DFT results

Crystal	Space group	Case	Method	Remark	Specific surface energy [J/m^2]
α-TeO2	P41212	(101) surface, 4.1 Å film	WC	doubtful: it includes the strain energy of another functional's geometry	0.5
monoclinic Ir7Rh3	C2/m	(010) surface, slab thickness = 5.7 Å	HSE06	doubtful: it includes the strain energy of another functional's geometry	3.2
hexagonal La3NiIn3Ge2	P-62m	(10-10) surface, slab thickness = 19.4 Å	r2SCAN	-	0.8
monoclinic Zr6N5O	C2/m	(010) surface, slab thickness = 14.5 Å	TM	doubtful: it includes the strain energy of another functional's geometry	3.3